Formula & Symmetry & Case & Method & Result \\
\hline
Li$_2$Y$_{14}$SnSi$_{15}$ & Pmm2, no. 25 & - & r²SCAN & density 4.27 g/cm³; energy above competing phases 43 meV/atom; cohesive energy 4.98 eV/atom; states at Fermi level 0.45 per eV per atom \\
Ti$_2$Fe$_3$Zn & P$\bar{3}$m1, no. 164 & (02$\bar{2}$1) slab & r²SCAN & work function 3.39 eV \\